DFT results

Crystal; Case; Theory; Remark; Result
an isolated pair of neutral Si and Mn atoms; lowest electronic state found, spin-unrestricted; scalar-relativistic r²SCAN; spin-contaminated, so the true ground state's may differ; "net number of unpaired electrons at 1.1 Å 1; net number of unpaired electrons at 1.2 Å 1; net number of unpaired electrons at 1.6 Å 3; net number of unpaired electrons at 1.8 Å 3; net number of unpaired electrons at 2 Å 3"
isolated system of one neutral neon atom and one neutral iridium atom; spin treatment: unrestricted, state: lowest found; scalar-relativistic r²SCAN; -; "net number of unpaired electrons at 0.6 Å 1; net number of unpaired electrons at 0.7 Å 1; net number of unpaired electrons at 0.8 Å 1; net number of unpaired electrons at 1 Å 1; net number of unpaired electrons at 1.1 Å 1; net number of unpaired electrons at 1.2 Å 1"
an isolated pair of neutral Cl and Ta atoms; lowest electronic state found, spin-unrestricted; scalar-relativistic MP2; "less sure, as one determinant describes the pair poorly; unlike r2SCAN's"; net number of unpaired electrons at 2 Å 2
isolated system of one neutral chlorine atom and one neutral zirconium atom; spin treatment: unrestricted, state: lowest found; scalar-relativistic MP2; "less sure, as one determinant describes the pair poorly; unlike r2SCAN's"; net number of unpaired electrons at 2 Å 1
isolated system of one neutral manganese atom and one neutral gold atom; spin treatment: unrestricted, state: lowest found; scalar-relativistic MP2; unlike r2SCAN's; "net number of unpaired electrons at 1.3 Å 2; net number of unpaired electrons at 1.5 Å 6"
isolated system of one neutral hydrogen atom and one neutral potassium atom; spin treatment: unrestricted, state: lowest found; scalar-relativistic ωB97M-V; unlike r2SCAN's; "net number of unpaired electrons at 0.2 Å 0.00; net number of unpaired electrons at 0.25 Å 0.00"
isolated system of one neutral oxygen atom and one neutral vanadium atom; spin treatment: unrestricted, state: lowest found; scalar-relativistic r²SCAN; -; "net number of unpaired electrons at 0.9 Å 3; net number of unpaired electrons at 1 Å 3; net number of unpaired electrons at 1.1 Å 3; net number of unpaired electrons at 1.2 Å 3; net number of unpaired electrons at 1.3 Å 3; net number of unpaired electrons at 1.4 Å 3"
isolated system of one neutral nitrogen atom and one neutral sodium atom; spin treatment: unrestricted, state: lowest found; scalar-relativistic r²SCAN; -; "net number of unpaired electrons at 1.3 Å 0.00; net number of unpaired electrons at 1.4 Å 2; net number of unpaired electrons at 1.5 Å 2; net number of unpaired electrons at 1.6 Å 2; net number of unpaired electrons at 1.8 Å 2; net number of unpaired electrons at 2 Å 2"
isolated system of one neutral bromine atom and one neutral gold atom; spin treatment: unrestricted, state: lowest found; scalar-relativistic Hartree-Fock; unlike r2SCAN's; "net number of unpaired electrons at 0.35 Å 2; net number of unpaired electrons at 0.6 Å 2"
an isolated pair of neutral Sc and Ta atoms; lowest electronic state found, spin-unrestricted; scalar-relativistic r²SCAN; -; "net number of unpaired electrons at 1.8 Å 2; net number of unpaired electrons at 2 Å 2; net number of unpaired electrons at 2.2 Å 2"
isolated system of one neutral calcium atom and one neutral chromium atom; spin treatment: unrestricted, state: lowest found; scalar-relativistic MP2; unlike r2SCAN's; "net number of unpaired electrons at 0.9 Å 0.00; net number of unpaired electrons at 1.1 Å 2; net number of unpaired electrons at 1.2 Å 2; net number of unpaired electrons at 1.4 Å 2; net number of unpaired electrons at 1.5 Å 2; net number of unpaired electrons at 1.6 Å 2"
isolated system of one neutral argon atom and one neutral barium atom; spin treatment: unrestricted, state: lowest found; scalar-relativistic ωB97M-V; unlike r2SCAN's; "net number of unpaired electrons at 1 Å 0.00; net number of unpaired electrons at 1.2 Å 2; net number of unpaired electrons at 1.3 Å 2; net number of unpaired electrons at 1.5 Å 0.00"
isolated system of one neutral hydrogen atom and one neutral tantalum atom; spin treatment: unrestricted, state: lowest found; scalar-relativistic r²SCAN; -; "net number of unpaired electrons at 0.7 Å 2; net number of unpaired electrons at 0.8 Å 2; net number of unpaired electrons at 0.9 Å 4; net number of unpaired electrons at 1 Å 4; net number of unpaired electrons at 1.1 Å 4; net number of unpaired electrons at 1.2 Å 4"
an isolated pair of neutral Sr and Hg atoms; lowest electronic state found, spin-unrestricted; scalar-relativistic Hartree-Fock; unlike r2SCAN's; net number of unpaired electrons at 2.6 Å 2
an isolated pair of neutral Nb and I atoms; lowest electronic state found, spin-unrestricted; scalar-relativistic r²SCAN; -; "net number of unpaired electrons at 0.9 Å 0.00; net number of unpaired electrons at 1 Å 2; net number of unpaired electrons at 1.1 Å 2; net number of unpaired electrons at 1.2 Å 0.00; net number of unpaired electrons at 1.3 Å 0.00; net number of unpaired electrons at 1.4 Å 2"
isolated system of one neutral lithium atom and one neutral vanadium atom; spin treatment: unrestricted, state: lowest found; scalar-relativistic LDA; unlike r2SCAN's; "net number of unpaired electrons at 0.25 Å 0.00; net number of unpaired electrons at 0.3 Å 0.00; net number of unpaired electrons at 1.1 Å 0.00; net number of unpaired electrons at 1.2 Å 0.00; net number of unpaired electrons at 1.3 Å 4"
isolated system of one neutral bromine atom and one neutral rubidium atom; spin treatment: unrestricted, state: lowest found; scalar-relativistic MP2; unlike r2SCAN's; "net number of unpaired electrons at 1.2 Å 0.00; net number of unpaired electrons at 1.6 Å 0.00"
isolated system of one neutral indium atom and one neutral tellurium atom; spin treatment: unrestricted, state: lowest found; scalar-relativistic r²SCAN; -; "net number of unpaired electrons at 0.35 Å 1; net number of unpaired electrons at 0.4 Å 1; net number of unpaired electrons at 0.45 Å 1; net number of unpaired electrons at 0.5 Å 1; net number of unpaired electrons at 0.6 Å 3; net number of unpaired electrons at 0.7 Å 3"
isolated system of one neutral argon atom and one neutral rubidium atom; spin treatment: unrestricted, state: lowest found; scalar-relativistic r²SCAN; -; "net number of unpaired electrons at 0.2 Å 1; net number of unpaired electrons at 0.25 Å 1; net number of unpaired electrons at 0.3 Å 1; net number of unpaired electrons at 0.35 Å 1; net number of unpaired electrons at 0.4 Å 1; net number of unpaired electrons at 0.45 Å 1"
an isolated pair of neutral Fe and Sr atoms; lowest electronic state found, spin-unrestricted; scalar-relativistic CCSD(T); unlike r2SCAN's; "net number of unpaired electrons at 0.5 Å 0.00; net number of unpaired electrons at 2.2 Å 4"
an isolated pair of neutral He and Y atoms; lowest electronic state found, spin-unrestricted; scalar-relativistic r²SCAN; spin-contaminated, so the true ground state's may differ; "net number of unpaired electrons at 3 Å 1; net number of unpaired electrons at 3.25 Å 1; net number of unpaired electrons at 3.5 Å 1"
isolated system of one neutral hydrogen atom and one neutral iodine atom; spin treatment: unrestricted, state: lowest found; scalar-relativistic r²SCAN; -; "net number of unpaired electrons at 0.25 Å 0.00; net number of unpaired electrons at 0.3 Å 0.00; net number of unpaired electrons at 0.35 Å 0.00; net number of unpaired electrons at 0.4 Å 0.00; net number of unpaired electrons at 0.45 Å 0.00; net number of unpaired electrons at 0.5 Å 0.00"
isolated system of one neutral carbon atom and one neutral aluminum atom; spin treatment: unrestricted, state: lowest found; scalar-relativistic r²SCAN; -; "net number of unpaired electrons at 0.3 Å 1; net number of unpaired electrons at 0.35 Å 1; net number of unpaired electrons at 0.4 Å 1; net number of unpaired electrons at 0.45 Å 1; net number of unpaired electrons at 0.5 Å 1; net number of unpaired electrons at 0.6 Å 1"
isolated system of one neutral chromium atom and one neutral rhenium atom; spin treatment: unrestricted, state: lowest found; scalar-relativistic r²SCAN; spin-contaminated, so the true ground state's may differ; "net number of unpaired electrons at 1.8 Å 1; net number of unpaired electrons at 2 Å 1"
Fe + Fe system (two neutral atoms in free space); spin treatment: unrestricted, state: lowest found; scalar-relativistic r²SCAN; -; "net number of unpaired electrons at 0.25 Å 2; net number of unpaired electrons at 0.3 Å 2; net number of unpaired electrons at 0.35 Å 2; net number of unpaired electrons at 0.4 Å 2; net number of unpaired electrons at 0.45 Å 0.00; net number of unpaired electrons at 0.5 Å 0.00"
isolated system of one neutral germanium atom and one neutral krypton atom; spin treatment: unrestricted, state: lowest found; scalar-relativistic r²SCAN; -; "net number of unpaired electrons at 1.2 Å 2; net number of unpaired electrons at 1.3 Å 2; net number of unpaired electrons at 1.4 Å 2; net number of unpaired electrons at 1.5 Å 2; net number of unpaired electrons at 1.6 Å 2; net number of unpaired electrons at 1.8 Å 2"
an isolated pair of neutral Y and Pt atoms; lowest electronic state found, spin-unrestricted; scalar-relativistic LDA; unlike r2SCAN's; net number of unpaired electrons at 0.8 Å 1
isolated system of one neutral argon atom and one neutral thallium atom; spin treatment: unrestricted, state: lowest found; scalar-relativistic r²SCAN; -; "net number of unpaired electrons at 2.2 Å 1; net number of unpaired electrons at 2.4 Å 1; net number of unpaired electrons at 2.6 Å 1; net number of unpaired electrons at 2.8 Å 1; net number of unpaired electrons at 3 Å 1; net number of unpaired electrons at 3.25 Å 1"
an isolated pair of neutral Mn and Cs atoms; lowest electronic state found, spin-unrestricted; scalar-relativistic r²SCAN; -; "net number of unpaired electrons at 1.3 Å 2; net number of unpaired electrons at 1.4 Å 2; net number of unpaired electrons at 2 Å 4"
isolated system of one neutral arsenic atom and one neutral silver atom; spin treatment: unrestricted, state: lowest found; scalar-relativistic r²SCAN; -; "net number of unpaired electrons at 0.4 Å 0.00; net number of unpaired electrons at 0.45 Å 0.00; net number of unpaired electrons at 0.5 Å 0.00; net number of unpaired electrons at 0.6 Å 0.00; net number of unpaired electrons at 0.7 Å 0.00; net number of unpaired electrons at 0.8 Å 0.00"
isolated system of one neutral boron atom and one neutral cadmium atom; spin treatment: unrestricted, state: lowest found; scalar-relativistic r²SCAN; -; "net number of unpaired electrons at 1.5 Å 3; net number of unpaired electrons at 1.6 Å 3; net number of unpaired electrons at 1.8 Å 1; net number of unpaired electrons at 2 Å 1; net number of unpaired electrons at 2.2 Å 1"
isolated system of one neutral boron atom and one neutral carbon atom; spin treatment: unrestricted, state: lowest found; scalar-relativistic r²SCAN; -; net number of unpaired electrons at 1.2 Å 3